Computed values

Crystal & Space group & System & Functional & Remark & Result & experimental value \\
\hline
Co$_3$NiRu$_4$ & #229 & - & mBEEF & doubtful & E$_f$ 0.20 eV atom⁻¹ & - \\
Li$_2$HgBr$_2$I$_2$ & #1 & - & PET-OMat-S (machine-learned potential) & without LO-TO splitting & highest Γ-point phonon frequency 326 cm⁻¹ & - \\
Ba2Li & I4/mcm & on the lattice of Ba2Zn & GGA-PBEsol & - & lowest Γ-point phonon frequency excluding acoustic modes (imaginary reported as negative) -34.07 cm⁻¹ & - \\
ZrSiO4 & F-43m & - & HSE06 hybrid DFT & - & ρ 2.187 g/cm3; mean nearest-neighbor separation 1.674 Å; unit-cell edge length a 8.226 Å; average nearest-neighbor distance at the 4-coordinate Zr site 1.942 Å & ZrSiO4 (α, I41/amd): density = 4.7 g/cm³ \\
Ge2SnS2Se4 & P3m1 & - & TASK & - & calculated energy gap 0.58 eV & - \\
SnPbSi$_2$ & #160 & - & DFT-LDA & - & E$_f$ 0.31 eV atom⁻¹ & - \\
InSbS$_3$ & #36 & - & HSE06+D3(BJ) & - & V/N 22.5 Å3/atom & - \\
RuZnGa$_2$ & #123 & - & AM05 & - & V/N 13.8 Å3/atom & - \\
Hf$_2$NSe & #194 & - & SCAN & doubtful: it includes the strain energy of another functional's geometry & E$_f$ -1.47 eV atom⁻¹ & - \\
In$_2$AlP$_3$ & #156 & - & PBEsol+D3(BJ) & - & E$_f$ -0.24 eV atom⁻¹ & - \\
Y2C electride & R-3m & - & optPBE-vdW & - & lowest Γ-point phonon frequency excluding acoustic modes (imaginary reported as negative) 126.9 cm⁻¹ & - \\
Ag$_5$Sn & #155 & - & r2SCAN meta-GGA & - & average DOS within approximately ±0.4 eV of the Fermi level 0.266 states/eV per atom; maximum zone-centre vibrational frequency of the computational cell 155.3 cm⁻¹ & - \\